Calculated properties

The point defect Sn_V in vanadium aluminum carbide (P6_3/mmc, hexagonal) was studied in optB86b-vdW on r2SCAN geometries (remark: not checked against measurements), where its heat of solution of tin (references: bulk Sn and bulk V) equals 4.32 eV. Within PBEsol on r2SCAN geometries, the point defect Bi_Ta in tantalum mononitride (P-6m2, hexagonal) (rich limits from the elemental reference phases or the onset of spontaneous vacancy formation, neglecting secondary compound phases) (remark: not checked against measurements) is found to have a solution energy of Bi under Ta-rich conditions, relative to bulk Bi of 6.93 eV and a solution energy of Bi under N-rich conditions, relative to bulk Bi of 4.26 eV. an Ni atom dissolved interstitially in amorphous Y2Si2O7 (in charge state -1, E_F = (E_VBM + E_CBM)/2, averaged over the most favourable site per cell) was studied in r2SCAN+rVV10 on r2SCAN geometries (remark: not checked against measurements; a learned potential made the glass), where its solution energy with bulk nickel as the reference state equals 2.96 eV and its solution energy relative to a free Ni atom equals -1.88 eV. The point defect Mg_Mo in molybdenum monocarbide (P-6m2, hexagonal) (rich limits from the elemental reference phases or the onset of spontaneous vacancy formation, neglecting secondary compound phases) was studied in PBEsol on r2SCAN geometries (remark: not checked against measurements), where its solution energy of Mg under Mo-rich conditions, relative to bulk Mg equals 3.72 eV and its solution energy of Mg under C-rich conditions, relative to bulk Mg equals 3.27 eV. The point defect Au_i in AlTi2N (P6_3/mmc, hexagonal) was studied in r2SCAN (remark: not checked against measurements), where its E_sol(Au) vs. bulk Au equals 1.46 eV. Within PBEsol on r2SCAN geometries, the point defect Sc_Rh in rhodium metal (Fm-3m, cubic) (remark: not checked against measurements) is found to have an E_sol(Sc) vs. bulk Sc of -2.00 eV. Within r2SCAN+rVV10 on r2SCAN geometries, a single Ni impurity atom in low-density glassy SiO2 (in charge state -1, E_F = (E_VBM + E_CBM)/2, averaged over the most favourable site per cell) (remark: not checked against measurements; the glass is a bond-switching model) is found to have a solution energy with bulk nickel as the reference state of 4.93 eV and a solution energy relative to a free Ni atom of 0.09 eV. Within PBEsol on r2SCAN geometries, an extra Ni atom in amorphous Nb2O5 (charge 0, mean over cells' lowest sites) (remark: not checked against measurements; a learned potential made the glass; charge or spin leaves the guest in some cells; an electronic state is unsure; this method may prefer other sites) is found to have a solution energy with bulk nickel as the reference state of 1.39 eV and a solution energy relative to a free Ni atom of -4.07 eV. Within r2SCAN, the point defect In_i in trimolybdenum silicide (Pm-3n, cubic) (remark: not checked against measurements; it pushes an atom of Si off its site) is found to have an E_sol(In) vs. bulk In of 7.94 eV. One Kr atom in glassy HfAl2O5 (at the minimum-energy site of one simulation cell, centre 2.09 Å from the closest atom of the guest-free glass, closest contact Kr···O = 2.62 Å) was studied in rev-vdW-DF2 on r2SCAN+rVV10 geometries (remark: not checked against measurements; a learned potential made the glass; bonds of the glass change), where its E_sol (vs. free gas, < 0 if bound) equals 2.90 eV. Within optB86b-vdW on r2SCAN geometries, Os on C's site in Ta2C (P-3m1) (remark: not checked against measurements) is found to have an Os impurity formation energy, referenced to bulk Os and diamond of 7.51 eV. Within HSE06 on r2SCAN geometries, an extra W atom in hydrogenated amorphous silicon, with 10% H (charge +2, Fermi level at mid-gap, mean over cells' lowest sites) (remark: not checked against measurements; a learned potential made the glass; charge or spin leaves the guest in some cells; an electronic state is unsure) is found to have a solution energy relative to a free W atom of -6.44 eV.